First-principles data

Calculations on the (100) surface of ZrOSe (P4/nmm) (5.5 Å film) with PET-OMat-S (machine-learned potential) yield a specific surface energy of 0.88 J m-2.
Calculations on the (11-20) surface plane of zinc silicon phosphide (ZnSiP2) (No. 156) (5.6 Å thick film) with DFT-PBEsol yield an avg. NN distance r_NN of 2.229 Å, a z_max − z_min of the slab's atomic positions of 4.317 Å and a min. internuclear distance of 2.142 Å.
With rev-vdW-DF2, we obtain for neutral Nb_Te (next to 3 W) in NbWTe4 (No. 187) (24-atom simulation cell) an average nearest-neighbor outward relaxation at the defect site of -0.179 Å and a greatest distance moved by any host atom of 0.183 Å.
With DFT-PBEsol, we obtain for InAlGa2AsPSb2 (No. 8) a directionally averaged hole effective mass (harmonic mean) of 0.077 m0, a shear modulus (VRH average) of 33.04 GPa, a polycrystalline Young's modulus (Hill) of 83.69 GPa, a frequency of the highest optical mode at Γ in the computed cell of 361.5 cm-1 and a mixing enthalpy with respect to Cm InGa3AsPSb2 and Cm InAl3AsPSb2 of -6.503 meV per atom.
Calculations on A15 Nb3Ge (Pm-3n) with DFT-r2SCAN (remark: doubtful) yield a density of states N(E) averaged over approximately E_F ± 0.4 eV of 0.969 states/eV per atom.
With DFT-PBE, we obtain for neutral V_Se (next to 1 Mo and 2 W) in WMo3Se4Te4 (No. 44) (24-atom supercell, referenced to the pure elements) (remark: doubtful: it includes the strain energy of another functional's geometry) a defect formation energy of 3.11 eV.
Calculations on Cd4SeS3 (No. 215) with MACE-MPA-0 (machine-learned potential) yield an elastic-constant Debye temperature T_D of 190.2 K.
With DFT-PBEsol, we obtain for a (11-20)-oriented rhombohedral perovskite lanthanum aluminate surface (10.7 Å thick film) a specific surface energy of 1.42 J m-2.
With PBE+D3, we obtain for a (11-20)-oriented InGaNAs surface (No. 160) (7.4 Å thick film) a calculated lowest direct bandgap of 0.463 eV.
Calculations on a two-dimensional crystal of W2Mo2S7Se (No. 6) (1L) with PBE0@PBE yield a calculated bandgap energy of 3.04 eV.
With DFT-PBEsol, we obtain for a neutral Cu-on-In antisite in Y2InCu (P4/mmm) (32-atom cell, from the pure elements) a defect formation energy of 0.50 eV.
With DFT-PBE, we obtain for BeCo2O3 (No. 44) a cell length a of 2.937 Å, a b of 9.092 Å and a unit cell dimension c of 4.362 Å.
With DFT-PBE, we obtain for the (001) surface of IrO2 (P42/mnm) (7.9 Å film) (remark: doubtful: it includes the strain energy of another functional's geometry) a specific surface energy of 2.53 J m-2.
With LAK, we obtain for a two-dimensional crystal of InSbSeTe2 (No. 160) (2 layers thick) (remark: doubtful) an electron affinity (EA) of 5.32 eV.
Calculations on a (001)-oriented rutile-type magnesium hydride surface (6.0 Å thick film) with HSE06@PBE yield a calculated lowest direct bandgap of 5.138 eV.
Calculations on the (100) surface of SnGeO4 (Cmmm) (12.9 Å film) with DFT-PBEsol yield a specific surface energy of 1.16 J m-2.
With DFT-PBEsol, we obtain for Sb_Zr (site 2 of 2) in Zr3SiO8 (No. 65) (1 out of 6) a ΔE_sub of 6.52 eV.
Calculations on Ge substituting for Ti in HfTiN2 (Pmmn) (1 in 8) with DFT-PBEsol yield a ΔE_sub of 5.43 eV.
With PET-OMAD-S+D3(BJ) (machine-learned potential), we obtain for a two-dimensional crystal of Sc6Se3Te2S4 a formation energy from the elements of -1.60 eV/atom.
With DFT-PBEsol, we obtain for Se_N in iron mononitride (FeN) (No. 119) (6.25% Se-doped, under +2.4% (001) epitaxial strain) a density of states N(E) averaged over approximately E_F ± 0.4 eV of 0.658 states/eV per atom.
Calculations on SrSi2 (P-3m1) with DFT-PBE yield a density of states N(E) averaged over approximately E_F ± 0.2 eV of 0.223 states/eV per atom and an average Fermi velocity of 6.237 10⁵ m/s.
With DFT-PBE, we obtain for neutral V_Nb in Zr3NbC4 (No. 166) (32-atom simulation cell) a density of states N(E) averaged over approximately E_F ± 0.4 eV of 0.282 states/eV per atom.
With DFT-r2SCAN, we obtain for a (100)-oriented Lu2Pd2In surface (No. 127) (11.4 Å thick film) a density of states N(E) averaged over approximately E_F ± 0.2 eV of 0.538 states/eV per atom.
Calculations on a sheet of WSeTe (Pnma) (2 layers) with HSE06@PBE yield a calculated bandgap energy of 1.43 eV.